First-principles data

Compound & Symmetry & System & Functional & Remark & Highest-frequency Γ mode without LO–TO splitting [1/cm] & expt. \\
\hline
KMgBi & P4/nmm & - & PET-MAD-S 1.6 (machine-learned potential) & without LO-TO splitting & 249 & - \\
Ga2NSb & Cm & - & PET-OMAD-S (machine-learned potential) & without LO-TO splitting & 609 & - \\
RuGa2 & I4/mmm & - & PET-OMAD-S (machine-learned potential) & without LO-TO splitting & 239 & - \\
LaScCu2 & P4/mmm & - & DFT-PBEsol & without LO-TO splitting & 205 & - \\
Ag4Ge2S2Te3Se & P1 & - & PET-OMat-S (machine-learned potential) & without LO-TO splitting & 300 & - \\
ZnY2F8 & C2/m & - & B3LYP & without LO-TO splitting & 568 & - \\
VRhZn & P4/nmm & -3% biaxial strain in the (001) plane & vdW-DF3-opt2 & without LO-TO splitting & 345 & - \\
Ga4BAs5 & R3m & -0.5% uniaxial strain parallel to [11-20] & DFT-r2SCAN & without LO-TO splitting & 637 & - \\
BaZn3Al4 & P4/mmm & - & DFT-PBEsol & without LO-TO splitting & 280 & - \\
Mg3HgS4 & P-43m & - & PET-MAD-S 1.6 (machine-learned potential) & without LO-TO splitting & 346 & - \\
SrRh4P3 & P4/mmm & - & DFT-PBEsol & without LO-TO splitting & 404 & - \\
Zn4O3S & I-42m & - & DFT-r2SCAN & without LO-TO splitting & 500 & - \\
ramsdellite titanium dioxide & Pnma & (100) in-plane biaxial strain of -1.2% & DFT-PBEsol & without LO-TO splitting & 846 & unstrained TiO2 (rutile, P42/mnm): highest zone-centre phonon = 826 cm⁻¹ (B2g, highest Raman-active mode) \\
YScGa & P4/nmm & - & MACE-MPA-0 (machine-learned potential) & without LO-TO splitting & 201 & - \\
GeSiCSn & Cc & pressure: 2.5 GPa & DFT-HSE06 & without LO-TO splitting & 773 & - \\
Hf5Ru3 & P4/mmm & - & DFT-PBEsol & without LO-TO splitting & 206 & - \\